First-principles data

InGaZnO4 in a low-density amorphous state at 5.24 g/cm³, Zn atom (neighbours O at 1.94 and 2.00 Å; H at 1.55 Å; nearest metal In at 2.93 Å; 1.55 Å from the defect) at an O vacancy holding one H (charge 0; as H on metal; the missing O was bonded to 1 In, 1 Ga and 1 Zn; nearest metals Zn at 2.1 Å, Ga at 2.2 Å, In at 2.3 Å, Zn at 2.8 Å and In at 3.0 Å); HSE06 on r2SCAN geometries (remark: a learned potential made the glass; this form is never the stable one in HSE06); spin-up minus spin-down s-electron count in the atomic PAW sphere -0.002 electrons; n_p↑ − n_p↓ within the atomic PAW sphere 0.007 electrons; l = 2 spin population in the atom's PAW augmentation sphere 0.006 electrons